Simulation summary

Within r²SCAN+rVV10, monoclinic AuScTe2 (P2_1/c, #14) is found to have an electron band mass of 1.00 m₀.
Within r2SCAN, Ba2CuO2F (R-3m) is found to have an electron band mass of 1.10 m₀.
tetragonal Ag2Cs2S4Ti (P4_2/mcm, #132) was studied in r²SCAN+rVV10, where its electron band mass equals 1.00 m₀.
monoclinic Cd3LiO4Rb (Cm, #8) was studied in r2SCAN, where its electron band mass equals 0.28 m₀.
monoclinic Cl4CsI (C2/c, #15) was studied in r²SCAN+rVV10, where its electron band mass equals 2.90 m₀.
YMo16O44 (P1) was studied in r²SCAN+U, where its electron band mass equals 2.30 m₀.
triclinic Br2CuFeI2 (P1, #1) was studied in r²SCAN+U+rVV10, where its electron band mass equals 11.00 m₀.
triclinic As4La2O9 (P-1, #2) was studied in r2SCAN, where its electron band mass equals 3.00 m₀.
Within r²SCAN+rVV10, triclinic C28H29NO5 (P1, #1) is found to have an electron band mass of 14.00 m₀.
BaCu2SnSeS3 (P1) was studied in r²SCAN+rVV10, where its electron band mass equals 0.31 m₀.
cubic CuGaNbRh (F-43m, #216) was studied in r2SCAN, where its electron band mass equals 1.10 m₀.
triclinic Cs2Cu2Sb2Se5 (P-1, #2) was studied in r²SCAN+rVV10, where its electron band mass equals 1.20 m₀.
monoclinic C17H11ClO2 (P2_1, #4) was studied in r²SCAN+rVV10, where its electron band mass equals 5.60 m₀.
Within r²SCAN+U, KFeF3 (Cmmm) is found to have an electron band mass of 1.70 m₀.
tetragonal F6Ni2Zn (P4_2/mnm, #136) was studied in r²SCAN+U, where its electron band mass equals 0.53 m₀.
hexagonal MoSe2Te6W3 (P-6m2, #187) was studied in r²SCAN+rVV10, where its electron band mass equals 0.68 m₀.